BLYP run on Al2In2NP2As (space group Pm) (remark: doubtful: it includes the strain energy of another functional's geometry) finished: energy of mixing from Al4NP2As and In4NP2As in the Pm structure = -44.26 meV/atom